Computed values

* KAlSTe (I212121), on the lattice of AgAlSTe: r²SCAN electron band mass 0.43 m_0
* orthorhombic magnesium metastannate (Cmcm, #63): HSE06 calculated E_gap 3.72 eV; vs lab value: MgSnO3 (phase not stated): optical gap 3.38 eV (film, direct allowed, spray-deposited from 1:1 Mg:Sn solution, annealed at 500 C, Tauc plot)